Computed values

reaction WOCl4(gas) + 1/2 CH3CH(CH3)OH(gas) ⟶ W(solid) + 3/2 CO(gas) + 4 HCl(gas) by rev-vdW-DF2 (remark: this method missed its lab check, putting depositions too far uphill) → electronic energy change of the reaction, ΔE 4.39 eV, Gibbs free energy of reaction at 200 °C and 1 bar partial pressure of each gas 1.24 eV, Gibbs free energy of reaction at 300 °C and 1 bar partial pressure of each gas 0.69 eV, Gibbs free energy of reaction at 400 °C and 1 bar partial pressure of each gas 0.13 eV
reaction MoO2(acac)2(g) + Al(CH3)3(g) → Mo(s) + Al(acac)(CH3)2(g) + 1/2 CH3C(O)CHCCH2(g) + 7/2 HCHO(g), acac: acetylacetonate by rev-vdW-DF2 (remark: this method missed its lab check, putting depositions too far uphill) → electronic energy change of the reaction, ΔE 4.21 eV, Gibbs free energy of reaction at 200 °C and 1 bar partial pressure of each gas 1.68 eV, Gibbs free energy of reaction at 300 °C and 1 bar partial pressure of each gas 1.22 eV, Gibbs free energy of reaction at 400 °C and 1 bar partial pressure of each gas 0.76 eV
reaction Ti(CH3)2Cp2(g) + 2 SiH4(g) → TiSi2(s) + 4 C2H2(g) + 4 CH4(g) by optB88-vdW//rev-vdW-DF2 (remark: this method missed its lab check, putting depositions too far uphill) → electronic energy change of the reaction, ΔE 4.75 eV, Gibbs free energy of reaction at 200 °C and 1 bar partial pressure of each gas 1.19 eV, Gibbs free energy of reaction at 300 °C and 1 bar partial pressure of each gas 0.43 eV, Gibbs free energy of reaction at 400 °C and 1 bar partial pressure of each gas -0.33 eV
reaction Ni(iPr-dad)2(g) + 10 CH3CH2OH(g) → Ni(s) + 10 CH2CHOH(g) + 4 HCN(g) + 12 CH4(g), iPr-dad: 1,4-diisopropyl-1,4-diazabutadiene by optB88-vdW//rev-vdW-DF2 (remark: this method missed its lab check, putting depositions too far uphill) → electronic energy change of the reaction, ΔE 9.62 eV, Gibbs free energy of reaction at 200 °C and 1 bar partial pressure of each gas -2.98 eV, Gibbs free energy of reaction at 300 °C and 1 bar partial pressure of each gas -5.26 eV, Gibbs free energy of reaction at 400 °C and 1 bar partial pressure of each gas -7.52 eV
reaction Cu(P(CH3)3)Cp(g) + 15/2 N2O(g) → Cu(s) + P(CH3)3(g) + 5 CO(g) + 15/2 N2(g) + 5/2 H2O(g) by rev-vdW-DF2 (remark: this method missed its lab check, putting depositions too far uphill) → electronic energy change of the reaction, ΔE -12.86 eV, Gibbs free energy of reaction at 200 °C and 1 bar partial pressure of each gas -19.09 eV, Gibbs free energy of reaction at 300 °C and 1 bar partial pressure of each gas -20.25 eV, Gibbs free energy of reaction at 400 °C and 1 bar partial pressure of each gas -21.41 eV
reaction HfCpCl3(g) + SiH3N(CH3)2(g) → HfSi(s) + CpH(g) + CH3NCH2(g) + 3 HCl(g) by r2SCAN+rVV10//rev-vdW-DF2 (remark: this method missed its lab check, putting depositions too far uphill) → electronic energy change of the reaction, ΔE 5.65 eV, Gibbs free energy of reaction at 200 °C and 1 bar partial pressure of each gas 3.61 eV, Gibbs free energy of reaction at 300 °C and 1 bar partial pressure of each gas 3.22 eV, Gibbs free energy of reaction at 400 °C and 1 bar partial pressure of each gas 2.83 eV
reaction Ir(CH2CHCH2)(CO)3(g) → Ir(s) + 3/2 C2H2(g) + 3 CO(g) + H2(g) by r2SCAN+rVV10//rev-vdW-DF2 (remark: this method missed its lab check, putting depositions too far uphill) → electronic energy change of the reaction, ΔE 5.68 eV, Gibbs free energy of reaction at 200 °C and 1 bar partial pressure of each gas 2.19 eV, Gibbs free energy of reaction at 300 °C and 1 bar partial pressure of each gas 1.56 eV, Gibbs free energy of reaction at 400 °C and 1 bar partial pressure of each gas 0.93 eV
the reaction Pt(CH3)2(cod)(g) + 2 HCHO(g) → Pt(s) + 5 C2H2(g) + 2 CO(g) + 6 H2(g), cod: 1,5-cyclooctadiene by rev-vdW-DF2 (remark: this method missed its lab check, putting depositions too far uphill) → electronic energy change of the reaction, ΔE 13.43 eV, Gibbs free energy of reaction at 200 °C and 1 bar partial pressure of each gas 4.88 eV, Gibbs free energy of reaction at 300 °C and 1 bar partial pressure of each gas 3.43 eV, Gibbs free energy of reaction at 400 °C and 1 bar partial pressure of each gas 1.96 eV